Relaxed structures from a DFT study of Ti at the Σ9 (114)[1-10] symmetric tilt grain boundary in bcc W

They can include metastable forms and reference structures, such as a clean host or a free molecule. Learned potentials proposed many of the starting structures, and made any amorphous part.

A slab (TiW135), relaxed in r2SCAN with the first 16 atoms held:
136
Lattice="8.9633 0 0 0 9.507 0 0 0 37.62" pbc="T T F"
W 1.118 1.803 18.178
W 5.6 1.803 18.178
W 3.359 6.556 18.178
W 7.84 6.556 18.178
W 3.359 2.422 19.539
W 7.84 2.422 19.539
W 1.118 7.175 19.539
W 5.6 7.175 19.539
W 1.118 4.515 19.801
W 5.6 4.515 19.801
W 3.359 9.269 19.801
W 7.84 9.269 19.801
W 1.118 1.886 20.932
W 5.6 1.886 20.932
W 3.359 6.64 20.932
W 7.84 6.64 20.932
W 3.367 2.407 6.513
W 7.819 2.406 6.514
W 1.111 6.843 6.524
W 5.593 7.067 6.518
Ti 1.113 0.167 7.014
W 3.359 4.944 7.14
W 7.828 4.946 7.138
W 5.596 0.109 7.154
W 1.114 2.864 7.774
W 5.596 2.87 7.784
W 3.323 7.595 7.792
W 7.868 7.595 7.792
W 3.366 0.762 8.504
W 7.824 0.762 8.505
W 5.596 5.504 8.53
W 1.114 5.472 8.569
W 3.356 3.416 9.329
W 7.838 3.416 9.328
W 1.115 8.173 9.295
W 5.597 8.17 9.306
W 1.114 1.282 10.022
W 5.596 1.292 10.046
W 3.361 6.05 10.06
W 7.83 6.049 10.059
W 1.115 3.915 10.817
W 5.597 3.921 10.802
W 3.354 8.682 10.795
W 7.839 8.682 10.795
W 3.353 1.803 11.532
W 7.84 1.803 11.532
W 1.115 6.563 11.528
W 5.596 6.558 11.539
W 3.355 4.451 12.296
W 7.839 4.451 12.296
W 1.116 9.205 12.288
W 5.597 9.205 12.281
W 1.116 2.339 13.038
W 5.598 2.34 13.038
W 3.357 7.098 13.041
W 7.838 7.098 13.041
W 3.357 0.228 13.773
W 7.84 0.228 13.772
W 1.117 4.981 13.779
W 5.598 4.981 13.775
W 3.358 2.86 14.521
W 7.838 2.86 14.521
W 1.116 7.614 14.516
W 5.598 7.616 14.52
W 1.116 0.735 15.263
W 5.598 0.735 15.261
W 3.358 5.491 15.263
W 7.838 5.491 15.263
W 1.116 3.399 16.026
W 5.598 3.398 16.026
W 3.357 8.153 16.028
W 7.839 8.152 16.027
W 3.358 1.265 16.787
W 7.838 1.264 16.787
W 1.116 6.018 16.789
W 5.598 6.017 16.786
W 3.359 3.977 17.465
W 7.84 3.976 17.466
W 1.118 8.729 17.464
W 5.599 8.73 17.466
W 3.359 4.044 21.601
W 7.841 4.044 21.601
W 1.118 8.797 21.601
W 5.6 8.797 21.601
W 3.358 1.349 22.344
W 7.84 1.349 22.344
W 1.117 6.102 22.343
W 5.599 6.103 22.344
W 1.117 3.485 23.084
W 5.599 3.485 23.084
W 3.358 8.238 23.084
W 7.84 8.238 23.084
W 1.118 0.825 23.851
W 5.6 0.825 23.851
W 3.359 5.578 23.851
W 7.84 5.578 23.851
W 3.359 2.948 24.574
W 7.84 2.948 24.574
W 1.118 7.702 24.574
W 5.599 7.702 24.574
W 3.358 0.308 25.321
W 7.839 0.308 25.321
W 1.117 5.062 25.321
W 5.599 5.061 25.321
W 1.116 2.42 26.072
W 5.598 2.42 26.072
W 3.357 7.173 26.072
W 7.839 7.173 26.072
W 3.357 4.537 26.822
W 7.839 4.537 26.822
W 1.117 9.29 26.822
W 5.598 9.29 26.822
W 3.357 1.912 27.557
W 7.838 1.912 27.557
W 1.116 6.666 27.557
W 5.598 6.666 27.557
W 1.117 4.037 28.29
W 5.599 4.037 28.29
W 3.358 8.79 28.29
W 7.839 8.79 28.29
W 1.116 1.366 29.101
W 5.598 1.366 29.101
W 3.357 6.12 29.101
W 7.838 6.12 29.101
W 3.357 3.467 29.841
W 7.839 3.467 29.841
W 1.117 8.22 29.841
W 5.598 8.22 29.841
W 3.355 0.738 30.454
W 7.837 0.738 30.454
W 1.114 5.492 30.454
W 5.596 5.492 30.454
W 1.114 2.982 31.11
W 5.596 2.982 31.11
W 3.355 7.735 31.11
W 7.836 7.735 31.11

A slab (TiW135), relaxed in r2SCAN with the first 16 atoms held:
136
Lattice="8.9633 0 0 0 9.507 0 0 0 37.62" pbc="T T F"
W 1.118 1.803 18.178
W 5.6 1.803 18.178
W 3.359 6.556 18.178
W 7.84 6.556 18.178
W 3.359 2.422 19.539
W 7.84 2.422 19.539
W 1.118 7.175 19.539
W 5.6 7.175 19.539
W 1.118 4.515 19.801
W 5.6 4.515 19.801
W 3.359 9.269 19.801
W 7.84 9.269 19.801
W 1.118 1.886 20.932
W 5.6 1.886 20.932
W 3.359 6.64 20.932
W 7.84 6.64 20.932
W 3.35 2.369 6.505
W 7.832 2.369 6.505
W 1.109 7.121 6.505
W 5.591 7.121 6.505
W 1.112 0.128 7.159
W 5.594 0.128 7.159
W 3.353 4.881 7.159
W 7.835 4.881 7.159
W 1.113 2.858 7.776
W 5.595 2.857 7.776
W 3.354 7.611 7.776
W 7.836 7.611 7.776
W 3.354 0.754 8.511
W 7.836 0.754 8.51
W 1.113 5.508 8.511
W 5.595 5.508 8.511
W 3.355 3.424 9.323
W 7.837 3.424 9.323
W 1.115 8.178 9.323
W 5.596 8.178 9.323
W 1.113 1.3 10.057
W 5.595 1.3 10.057
W 3.354 6.054 10.057
W 7.836 6.054 10.057
W 1.115 3.927 10.799
W 5.596 3.927 10.799
W 3.355 8.681 10.799
W 7.837 8.681 10.799
W 3.355 1.804 11.534
W 7.836 1.804 11.534
W 1.114 6.558 11.535
W 5.596 6.558 11.535
W 3.356 4.452 12.291
W 7.837 4.452 12.291
W 1.115 9.206 12.291
W 5.596 9.206 12.291
W 1.116 2.344 13.045
W 5.597 2.344 13.045
W 3.357 7.097 13.045
W 7.838 7.097 13.045
W 3.357 0.229 13.774
W 7.839 0.229 13.774
W 1.116 4.983 13.774
W 5.598 4.983 13.774
W 3.357 2.862 14.521
W 7.838 2.862 14.521
W 1.116 7.616 14.521
W 5.597 7.616 14.521
W 1.115 0.737 15.263
W 5.597 0.737 15.263
W 3.356 5.491 15.263
W 7.838 5.491 15.262
W 1.116 3.4 16.029
W 5.597 3.4 16.029
W 3.357 8.154 16.029
W 7.838 8.154 16.029
W 3.357 1.265 16.787
W 7.838 1.265 16.787
W 1.116 6.018 16.787
W 5.598 6.018 16.787
W 3.358 3.977 17.466
W 7.84 3.977 17.466
W 1.118 8.731 17.467
W 5.599 8.73 17.467
W 3.359 4.045 21.6
W 7.841 4.045 21.6
W 1.118 8.798 21.598
W 5.599 8.797 21.601
W 3.358 1.349 22.343
W 7.84 1.349 22.344
W 1.117 6.103 22.347
W 5.599 6.102 22.346
W 1.117 3.484 23.084
W 5.599 3.484 23.084
W 3.358 8.239 23.083
W 7.839 8.239 23.082
W 5.599 0.825 23.85
W 3.359 5.578 23.847
W 7.839 5.578 23.847
W 1.118 0.825 23.853
W 3.358 2.949 24.573
W 7.84 2.949 24.573
W 1.117 7.702 24.57
W 5.599 7.702 24.574
W 3.356 0.309 25.321
W 7.84 0.309 25.321
W 1.117 5.06 25.327
W 5.598 5.06 25.325
W 1.116 2.423 26.072
W 5.598 2.42 26.073
W 3.356 7.173 26.07
W 7.84 7.173 26.07
W 3.354 4.537 26.816
W 7.842 4.536 26.816
W 1.116 9.295 26.826
W 5.598 9.289 26.819
W 1.116 6.669 27.549
W 3.359 1.914 27.552
W 7.835 1.913 27.552
W 5.597 6.66 27.559
W 1.115 4.022 28.326
W 5.598 4.03 28.298
W 3.361 8.783 28.288
W 7.834 8.782 28.288
W 1.115 1.347 29.086
W 5.596 1.359 29.101
W 3.357 6.122 29.098
W 7.837 6.123 29.098
W 3.375 3.467 29.822
W 7.818 3.466 29.823
W 1.116 8.204 29.845
W 5.598 8.214 29.836
W 3.346 0.744 30.437
W 7.846 0.744 30.437
W 1.112 5.541 30.426
W 5.594 5.5 30.465
W 5.594 2.99 31.11
W 3.361 7.729 31.111
W 7.83 7.73 31.11
Ti 1.11 2.92 31.217

A slab (TiW136), relaxed in r2SCAN with the first 16 atoms held:
137
Lattice="8.9633 0 0 0 9.507 0 0 0 37.62" pbc="T T F"
W 1.118 1.803 18.178
W 5.6 1.803 18.178
W 3.359 6.556 18.178
W 7.84 6.556 18.178
W 3.359 2.422 19.539
W 7.84 2.422 19.539
W 1.118 7.175 19.539
W 5.6 7.175 19.539
W 1.118 4.515 19.801
W 5.6 4.515 19.801
W 3.359 9.269 19.801
W 7.84 9.269 19.801
W 1.118 1.886 20.932
W 5.6 1.886 20.932
W 3.359 6.64 20.932
W 7.84 6.64 20.932
Ti 1.114 4.382 5.673
W 3.358 2.448 6.495
W 7.828 2.45 6.496
W 1.111 7.014 6.499
W 5.589 7.046 6.489
W 3.34 4.942 7.097
W 7.851 4.942 7.099
W 1.113 0.094 7.173
W 5.594 0.114 7.158
W 1.115 2.835 7.791
W 5.595 2.87 7.766
W 3.367 7.606 7.787
W 7.822 7.607 7.787
W 3.361 0.744 8.504
W 7.831 0.744 8.502
W 1.113 5.501 8.541
W 5.595 5.517 8.532
W 3.362 3.419 9.327
W 7.831 3.42 9.328
W 1.115 8.174 9.311
W 5.597 8.172 9.309
W 5.596 1.296 10.049
W 1.114 1.295 10.07
W 3.36 6.049 10.057
W 7.832 6.048 10.058
W 1.115 3.92 10.805
W 5.596 3.923 10.795
W 3.359 8.685 10.789
W 7.835 8.685 10.788
W 3.357 1.805 11.53
W 7.835 1.804 11.53
W 1.115 6.558 11.544
W 5.596 6.56 11.54
W 3.355 4.451 12.293
W 7.839 4.451 12.293
W 1.115 9.207 12.284
W 5.597 9.205 12.286
W 1.116 2.346 13.044
W 5.598 2.343 13.04
W 3.356 7.096 13.047
W 7.84 7.096 13.047
W 3.356 0.228 13.771
W 7.839 0.228 13.772
W 1.116 4.981 13.778
W 5.598 4.982 13.777
W 3.357 2.861 14.52
W 7.839 2.861 14.519
W 1.116 7.615 14.524
W 5.597 7.618 14.523
W 1.115 0.736 15.263
W 5.597 0.738 15.262
W 3.357 5.493 15.263
W 7.838 5.493 15.262
W 1.116 3.402 16.029
W 5.598 3.402 16.027
W 3.358 8.155 16.031
W 7.837 8.155 16.031
W 3.357 1.267 16.785
W 7.839 1.267 16.786
W 1.117 6.019 16.786
W 5.598 6.018 16.788
W 3.359 3.976 17.468
W 7.84 3.976 17.468
W 1.118 8.731 17.467
W 5.6 8.731 17.466
W 3.359 4.044 21.601
W 7.841 4.044 21.601
W 1.118 8.797 21.601
W 5.6 8.797 21.601
W 3.358 1.349 22.344
W 7.84 1.349 22.344
W 1.117 6.103 22.344
W 5.599 6.102 22.344
W 1.117 3.485 23.084
W 5.599 3.485 23.084
W 3.358 8.238 23.084
W 7.84 8.238 23.084
W 1.118 0.825 23.851
W 5.6 0.824 23.851
W 3.359 5.578 23.851
W 7.84 5.578 23.851
W 3.359 2.948 24.574
W 7.84 2.948 24.574
W 1.118 7.702 24.574
W 5.599 7.702 24.574
W 3.358 0.308 25.321
W 7.839 0.308 25.321
W 1.117 5.061 25.321
W 5.599 5.061 25.321
W 1.116 2.42 26.072
W 5.598 2.42 26.072
W 3.357 7.173 26.072
W 7.839 7.173 26.072
W 3.357 4.537 26.822
W 7.839 4.537 26.822
W 1.117 9.29 26.822
W 5.598 9.29 26.822
W 3.357 1.912 27.557
W 7.838 1.912 27.557
W 1.116 6.666 27.557
W 5.598 6.666 27.557
W 1.117 4.037 28.291
W 5.599 4.037 28.291
W 3.358 8.79 28.291
W 7.839 8.79 28.291
W 1.116 1.366 29.102
W 5.598 1.366 29.102
W 3.357 6.12 29.102
W 7.839 6.12 29.102
W 3.357 3.467 29.841
W 7.839 3.467 29.841
W 1.117 8.22 29.841
W 5.598 8.22 29.841
W 3.355 0.738 30.454
W 7.837 0.738 30.454
W 1.114 5.492 30.454
W 5.596 5.492 30.454
W 1.114 2.982 31.11
W 5.596 2.982 31.11
W 3.355 7.735 31.11
W 7.836 7.735 31.11
